DFT results

tetragonal Bi1 Ga1 Nb2 Rh2 (space group No. 122)
functional: DFT-r2SCAN
formation energy: -0.43 eV/atom

rhombohedral Ag6 F12 Mo1 (space group No. 148)
functional: DFT-r2SCAN
formation energy: -1.66 eV/atom